Calculations on TaNbTeSe7 in P1, no. 1 with PBE+SOC yield a density of states within about 0.4 eV of the Fermi level of 0.285 states/eV per atom.
Calculations on a substitutional Cd impurity at the In site (Cd_{In}) (next to 3 N) in In3GaN3As in Pm, no. 6 (16.7% Cd-doped) with r2SCAN+rVV10 yield a density of states within about 0.4 eV of the Fermi level of 0.086 states/eV per atom.
With DFT-LDA, we obtain for Pt3Li2 in C2/m, no. 12 (remark: doubtful) a density of states within about 0.4 eV of the Fermi level of 0.451 states/eV per atom.
With RPBE, we obtain for a substitutional Te impurity at the Sb site (Te_{Sb}) (site 1 of 2) in Ga3AsSb2 in P3m1, no. 156 (site fraction 1/8) a density of states within about 0.4 eV of the Fermi level of 0.122 states/eV per atom.